Calculated properties

Zr7P4 (P-1), As_P center (site 4 of 4), 1 in 16
functional: HSE06
near-Fermi-level density of states (DOS, window half-width ≈ 0.4 eV): 0.465 states/eV per atom

Ba2Mg4GaSn3 (P-4m2), V_Mg× center (site 2 of 3), 30-atom cell
functional: r2SCAN+SOC
near-Fermi-level density of states (DOS, window half-width ≈ 0.4 eV): 0.431 states/eV per atom

FeCo2 (P4/mmm)
functional: BEEF-vdW
near-Fermi-level density of states (DOS, window half-width ≈ 0.4 eV): 1.014 states/eV per atom
spin polarisation in the vicinity of the Fermi level: -72.50 %
largest atomic spin magnetic moment: 2.723 Bohr magnetons

PtTe (R-3m)
functional: LDA
near-Fermi-level density of states (DOS, window half-width ≈ 0.4 eV): 0.455 states/eV per atom